Simulation summary

Cd2Zn6S6TeSe (Pm), +3% biaxial strain in the (100) plane by DFT-LDA → hole eff. mass (directional harmonic avg.) 0.272 m_e
tetragonal MgO4Y2 (#139), pressure: 2 GPa by r²SCAN → V/N 11.8 Å3/atom
RuCo3Si4 (R3) by GGA-PBE → V/N 11.6 Å3/atom
rhombohedral Al2BLaO6 (#155) by MACE-MPA-0 (machine-learned potential) (remark: without LO-TO splitting) → highest-frequency Γ mode without LO–TO splitting 890 cm^-1